When PbSe5Sn4 (I4/mmm) (-1.2% equibiaxial strain in (001)) is calculated with PBE, the strain energy is 3.363 meV/atom and the mean in-plane stress (negative in compression) is -1.680 GPa.

We ran PET-OMAD-S (machine-learned potential) on Hf4Ti3N7 (C2/m) (+2% uniaxial strain along [010]) and found that its strain energy is 4.574 meV/atom and its uniaxial stress σ (positive in tension) is 6.848 GPa.

We ran PBEsol on O5TiW (Amm2) (-2.4% equibiaxial strain in (001)) (remark: doubtful) and found that its strain energy is 25.47 meV/atom.

We ran MACE-MPA-0 (machine-learned potential) on CoMnO7V2 (C2) (uniaxially strained by +3% along [010], zero transverse strain) and found that its strain energy is 4.928 meV/atom and its uniaxial stress σ (positive in tension) is 4.043 GPa.